WRu11 (space group R32) by GFN1-xTB (tight binding) -> G_VRH 143.8 GPa, Young's modulus (Voigt–Reuss–Hill average) 354.1 GPa, c11 412.1 GPa, c12 127.3 GPa, c13 111.1 GPa, c33 455.7 GPa